Simulation summary

Within r²SCAN+rVV10, RhAs3 (space group Im-3) is found to have an energy of cohesion of 4.25 eV atom⁻¹.
I4SeTl6 (space group P4/mnc) was studied in HSE06+D3, where its E_f equals -0.60 eV atom⁻¹. Experimentally, I4SeTl6 (P4/mnc) has a formation enthalpy of -609.7 kJ/mol (298 K, EMF).
Within HSEsol, ZrI3 (space group Pmmn) is found to have a theoretical energy band gap of 0.85 eV.
ilmenite NiTiO3 (space group R-3) was studied in revPBE, where its highest Γ-point phonon frequency including LO-TO splitting equals 679 cm⁻¹.